Calculations on an O atom (in C2F3O2; bonded to C, and to Si of the surface) of the adsorbed product of the step OH* + CF3COOH → O2CCF3* + H2O on hydroxylated α-cristobalite SiO₂(101) (single silanols, 4.9 OH/nm²) (coverage 0.61 per nm²) with r2SCAN ΔSCF on r2SCAN+rVV10 geometries (remark: its lab check passed, but had no case like this; the product may have lower forms) yield an O 1s binding energy (referenced to the vacuum level of the adsorbate-free surface, calibrated to one measured line) of 539.56 eV, an O 1s CLS relative to the substrate component of 1.59 eV, an initial-state contribution to the O 1s core-level shift relative to the substrate peak of 1.48 eV and a final-state contribution to the O 1s core-level shift relative to the substrate peak of 0.11 eV. Calculations on Ag_{Al} in alpha-Al₂O₃ (charge -2, Ag relaxed off the site, no free-carrier scattering, 1e20 defects/cm³, averaged over directions) with PBEsol (partly with r2SCAN force constants) + T-matrix and Boltzmann transport (remark: the same calculation in r2SCAN missed its lab check on dopants that give free carriers; the defect's scattering is probably a little low; may not be converged in the phonon mesh) yield a lattice thermal conductivity (LTC) at T = 200 K of 36.5 W/(m K), a lattice thermal conductivity (LTC) at T = 400 K of 18.5 W/(m K) and a lattice thermal conductivity (LTC) at T = 600 K of 13.0 W/(m K). Calculations on the reaction H2* → 2 H* on Ru(0001) precovered with 1.9 dmpd per nm² (1.59 nm² cell, dmpd: 2,4-dimethylpentadienyl) with rev-vdW-DF2 yield a transition-state H–H bond length for the bond being broken of 1.08 Å, a rigid-slab imaginary frequency at the first-order saddle point, given as a positive number of 534 1/cm and a net charge on the adsorbate at the saddle point (Bader partitioning) of -0.14 e. With ωB97X-D3(BJ), we obtain for gaseous Si(NEt2)2 (name: bis(diethylamido)silicon) a silicon–nitrogen distance (centre to ligand) of 1.728 Å and a θ(N–Si–N) of 106 °. Calculations on the gas-phase reaction In(NEtMe)3 + H2O → In(NEtMe)2(OH) + HNEtMe with CCSD(T)//PBE0-D3(BJ) (remark: not checked against measurements) yield a molar enthalpy of reaction, Δ_rH_m, at 298 K of -20.8 kJ/mol. With rev-vdW-DF2//r2SCAN+rVV10, we obtain for the reaction HfCl3* + F* + HCl(g) → HfCl4* + HF(g) at a top Hf atom (originally bonded to 6 F) on HfF₄ (100) (1.52 nm² cell) (remark: not checked against measurements; a state may be metastable) a ΔE_rxn for the ligand-uptake step of 0.78 eV. Calculations on La_{Y} in rhombohedral YOF (space group R3̄m, no. 166) (in the growth that favours it most, with chemical potentials relative to the elements of 0 eV for La and -0.19 eV for Y) with r2SCAN with HSE06 band edges (remark: not checked against measurements) yield an energy of formation for net charge 0 with the electron chemical potential at the VBM of 0.34 eV, an energy of formation for net charge -1 with the electron chemical potential at the VBM of 6.42 eV and a formation energy with the Fermi level at midgap of 0.34 eV. Calculations on the reaction ethanedithiol → C2H5S2* + H* (by S-H scission; ethanedithiol = 1,2-ethanedithiol) on amorphous HfO₂ with 6.7×10¹⁴ OH/cm² (1.19 nm² cell, gas at 10 Pa) with transition-state theory on HSE06-D3(BJ)//r2SCAN+rVV10 (remark: r2SCAN+rVV10 missed its lab check on sticking probabilities; one patch of a glass that a learned potential made; the product can fall back, so it assumes a further step that takes 1 s; with estimated vibrations) yield a log10 of the net turnover frequency in s⁻¹ at 150 °C, neglecting competing reactions of -3.4, a log10 of the net turnover frequency in s⁻¹ at 250 °C, neglecting competing reactions of -3.6, a log10 of the net turnover frequency in s⁻¹ at 350 °C, neglecting competing reactions of -5.2 and a log10 of the net turnover frequency in s⁻¹ at 450 °C, neglecting competing reactions of -6.3. With rev-vdW-DF2, we obtain for COH adsorbate on the silicon-terminated (112) face of tetragonal-phase MoSi₂ a d_min(C–Si), adsorbate C to surface Si of 1.85 Å, a d_min(C–Mo), adsorbate C to surface Mo of 2.37 Å, an internal C-O bond length of the adsorbate of 1.38 Å and an internal O-H bond length of the adsorbate of 0.98 Å. Calculations on Mg/Si co-substituted AlN in the layered hexagonal phase, kept flat, with cation-site fractions of 16.7% and 16.7%, respectively (stress-free, one quasi-random Al32Mg8Si8N48 cell) with HSE06 on r2SCAN+rVV10 geometries (remark: this method missed its lab check) yield a theoretical band gap (counting any defect levels) of 4.17 eV. Calculations on the gas-phase dissociation MoO(acac)2⁻ → MoO(acac)⁻ + acac (acac: acetylacetonato) with ωB97M-V//ωB97X-D3(BJ) (remark: not checked against measurements; a ground state's spin is unsure; spin-contaminated) yield a D(0 K) of 3.74 eV. Calculations on a loss peak (mostly the Si-H stretch of SiH bonded to three Si; the lower in wavenumber of 2 such) in the infrared difference spectrum (after less before, reacting groups only, field normal to the surface, 20 cm-1 line width) of the step SiH2Cl* → SiH* + HCl(g) (at two bonded surface atoms (Si-SiH2Cl and Si-H)) on otherwise H-saturated Si(110) surface (1.3 nm² cell) with r2SCAN+rVV10 (remark: the product may have lower forms) yield a harmonic vibrational frequency of 2129 1/cm. With r2SCAN with HSE06 band edges, we obtain for S_{O} in B-Nb₂O₅ (on the 8f site with 2 Nb neighbours at a mean 1.94 Å) (remark: such peaks were too low in GaN) a free-to-bound emission peak (radiative hole capture, initial q = +4) of 0.77 eV. With r2SCAN+rVV10, we obtain for a free-standing (001) film of 6 cation layers cut from monoclinic (P21/c) HfO2 (2×1 cell, bare, doped with 1 Al for Hf and 1 interstitial H per 53 Å² cell, dopants in the middle layers) (remark: not checked against measurements) an Al doping energy ΔE with uptake of corundum Al2O3 and H₂O and release of m-HfO₂ of 0.838 eV per Al and a size of the change in the vacuum-level discontinuity caused by doping of 0.05 eV. With rev-vdW-DF2, we obtain for gaseous Cu(C10H19N2)2 (C10H19N2 has SMILES C[N-]C(C)=CC(C)=NCC(C)C) (from the crystal with space group C2/c, 2 formula units per primitive cell) a total dipole moment μ_tot of 0.46 D and a Cu-N bond length (avg.) of 1.961 Å. With r2SCAN, we obtain for an O atom (bonded to 1 In, 1 Ga and 2 Zn; 3.28 Å from the defect) at interstitial H (charge -1; as H on metal; nearest metals Zn at 1.7 Å, Ga at 1.9 Å, In at 3.0 Å, In at 3.3 Å and Zn at 3.4 Å) in a-InGaZnO₄ (remark: not checked against measurements; a learned potential made the glass; usually not the lowest form at this charge; without the cell's charged background, about 0.2 eV higher per unit of positive charge; with the core hole its sign may differ) an O 1s binding energy shift without final-state effects, relative to the O average in the defect-free film of -0.34 eV and an initial-state contribution to the O 1s binding energy shift, referenced to the same atom with no defect present of -0.10 eV. With scalar-relativistic r2SCAN, we obtain for an isolated Cl⁰–As⁰ atom pair (lowest electronic state found, classical scattering by the repulsive part of the potential, by centre-of-mass energy) (remark: not checked against measurements) a momentum-transfer cross section at 100 eV of 3.67 Å², a momentum-transfer cross section at 300 eV of 2.12 Å², a momentum-transfer cross section at 1000 eV of 1.06 Å² and a momentum-transfer cross section at 3000 eV of 0.507 Å². With PBEsol on HSE06 geometries, we obtain for an O vacancy (charge +2; 3.1 Å into the amorphous ZrO2 from the interface; nearest its centre are Zr at 2.3 Å, O at 2.4 Å and Zr at 2.5 Å) in a stack of amorphous ZrO₂/amorphous Al₂O₃ heterostructure (remark: atoms' shifts narrowly missed their lab check; one small model of the interface; includes a wider rearrangement of the stack) an initial-state O 1s core-level shift (CLS) in binding energy due to the defect for a single atom at 3.6 Å from its centre (higher in value of 2 inequivalent sites there) of 0.28 eV, a defect-induced O 1s BE shift without final-state effects (one atom 3.7 Å from the defect center, lower signed value of the 2 site types there) of 0.23 eV, an initial-state O 1s core-level shift (CLS) in binding energy due to the defect for a single atom at 3.7 Å from its centre (higher in value of 2 inequivalent sites there) of 0.38 eV, an initial-state Al 2p binding energy shift due to the defect, for a single atom 3.7 Å from the defect centre of 0.26 eV and an initial-state O 1s binding energy shift due to the defect, for a single atom 3.8 Å from the defect centre of 0.31 eV. With TASK on r2SCAN geometries, we obtain for Si3Ge (P-4m2) with As on 1.56% of the Ge sites (1.9×10²⁰ cm⁻³) (ordered alloy, periodic array of neutral dopants, at the undoped r2SCAN lattice, no spin-orbit coupling) (remark: the same calculation in HSE06 missed its lab check; the sampled k-points may miss some valleys) an E_F − E_VBM of 0.986 eV, a m*_opt (electrons) of 0.448 m₀ and an unscreened plasma frequency of 0.761 eV. With r2SCAN+rVV10, we obtain for the etch step F2(g) → F (on a further Si) + F (on the site's own Si), with the surface's Ge-Si (the named bond) parted (the first reaction of F2 near the Si-Ge back bond of (*Ge)2(*GeH)SiH) on hydrogen-passivated Si₀.₅Ge₀.₅(100)-2×1 surface with a single H bonded to every dimer atom (at a site with one Ge that starts bonded to Si at 2.39, Si at 2.40, Si at 2.44 and Ge at 2.45 Å, 1.22 nm² cell) (remark: one random arrangement of the alloy) a ZPE correction to ΔE_rxn (product relative to separated reactants) of 0.04 eV. With scalar-relativistic r2SCAN, we obtain for an isolated pair of neutral In and Sb atoms (lowest electronic state found) a HOMO eigenvalue at an interatomic distance of 1.4 Å of -6.40 eV, a HOMO eigenvalue at an interatomic distance of 1.5 Å of -6.20 eV, a HOMO eigenvalue at an interatomic distance of 1.6 Å of -6.02 eV, a HOMO eigenvalue at an interatomic distance of 1.8 Å of -5.69 eV, a HOMO eigenvalue at an interatomic distance of 2 Å of -5.40 eV and a HOMO eigenvalue at an interatomic distance of 2.2 Å of -5.15 eV. Calculations on an unsupported 8-cation-layer ZrO₂ (100) slab cleaved from the centrosymmetric orthorhombic Pbcn phase (indexed on a 5.0 × 5.6 × 5.2 Å cell, bare) with r2SCAN+rVV10 (remark: not checked against measurements; the Pbcn crystal isn't quite a minimum; it may have no barrier to the lower form; only metastable) yield a magnitude of the in-plane relative cation–anion displacement in the middle of the slab of 0.183 Å and an out-of-plane polar displacement of cations relative to anions at the film centre (magnitude) of 0.000 Å. With collision theory for hard spheres 5 Å across, we obtain for the gas-phase oxidative addition of SiH₄ to Ir(Me-amd)(CO) to give IrH(Me-amd)(SiH₃)(CO) (Me-amd: N,N'-dimethylacetamidinate) (remark: not checked against measurements; no saddle was found, and the real rate may be far lower; may be far slower at low pressure) a decadic logarithm of an upper limit on the reaction rate constant in cm³ per molecule per second at 100 °C in the high-pressure limit of -9.4, a decadic logarithm of an upper limit on the reaction rate constant in cm³ per molecule per second at 200 °C in the high-pressure limit of -9.3, a decadic logarithm of an upper limit on the reaction rate constant in cm³ per molecule per second at 300 °C in the high-pressure limit of -9.3 and a decadic logarithm of an upper limit on the reaction rate constant in cm³ per molecule per second at 400 °C in the high-pressure limit of -9.3. With HSE06, we obtain for Al on Zn's site next to a vacancy of Zn in wurtzite ZnO (space group P63mc) (charge +1, spin 1, about Cs symmetry, nucleus: O with 4 Zn at 1.95 to 1.99 Å, 3.02 Å from the atom with the most spin, mean of 2 alike) a ¹⁷O principal hyperfine coupling constant (smallest in magnitude) of 0.90 MHz, a ¹⁷O A-tensor eigenvalue of intermediate magnitude of 0.93 MHz, a principal component of A(¹⁷O) with the largest absolute value of -8.55 MHz and a core spin-polarisation contribution to A_iso(¹⁷O) of 2.63 MHz.